Compound, Space group, System, Theory, Result
Mn2Ir, "C2/m, No. 12", external pressure of 9 GPa, r²SCAN, longest Mn–neighbour distance in the first coordination sphere 2.721 Å; volume strain ε_V -2.567 %
Co2NiSi2, "P3m1, No. 156", -, r²SCAN, D(E) averaged from about 0.2 eV below to about 0.2 eV above E_F 0.692 states/eV per atom; spin polarization P close to the Fermi level -44.83 %; maximum local spin moment 1.903 μ_B
Mg2In2O5, "P6_3/mmc, No. 194", -, HSE06+BSE, 50th-percentile optical transition energy 7.301 eV
V2Pt2Se5Te3, P3m1, spins alternating (0001) planes, rev-vdW-DF2, D(E) averaged from about 0.4 eV below to about 0.4 eV above E_F 0.550 states/eV per atom; maximum local spin moment 1.481 μ_B; energy difference E − E_FM (reference initialized as FM) 0.21 meV per V atom
CoPtIr2Si5, "P3m1, No. 156", -, PET-OMat-S (machine-learned potential), bulk elastic modulus 163 GPa
KLiZn3O4, "Cm, No. 8", ε_biax = +1.5% in the (001) plane, r²SCAN, effective mass of electrons 0.32 m0
Hf6HgBi2, P-62m, on the lattice of Hf6ZnBi2, GGA-PBEsol, D(E) averaged from about 0.2 eV below to about 0.2 eV above E_F 0.523 states/eV per atom
SrRh4P3, "P4/mmm, No. 123", -, r²SCAN, E_f -0.98 eV atom⁻¹
CFN, "Pmmn, No. 59", -, HSE06+D3(BJ), theoretical minimum direct band gap 7.120 eV
Ga7P6Sb, "R3m, No. 160", -, HSE, theoretical VBM–CBM gap 0.64 eV
HfSn2S6, -, "two-dimensional crystal, biaxial in-plane strain ε = +4.8%", HSE06@PBE, theoretical VBM–CBM gap 1.85 eV
MgLaLuO4, "Aem2, No. 39", external pressure of 4 GPa, SevenNet-l3i5+D3(BJ) (machine-learned potential), atomic volume 12.4 Å3/atom